Simulation summary

## (001)-oriented SrRuO$_3$/P4mm-KNbO$_3$/SrRuO$_3$ heterostructure with SrO-terminated electrodes under short-circuit boundary conditions, 17 cation planes thick, ending in NbO2, cubic perovskite SrRuO3 strained to fit the film, abrupt single-domain model, at the interface that the polarization points away from
r²SCAN+rVV10 results
remark: not checked against measurements
areal density of contacts from the film's Nb to the electrode's Sr: 25.4 per nm²
shortest length of contacts from the film's Nb to the electrode's Sr: 3.54 Å
mean length of contacts from the film's Nb to the electrode's Sr: 3.54 Å
areal density of contacts from the film's K to the electrode's Sr: 6.3 per nm²
shortest length of contacts from the film's K to the electrode's Sr: 4.15 Å
mean length of contacts from the film's K to the electrode's Sr: 4.15 Å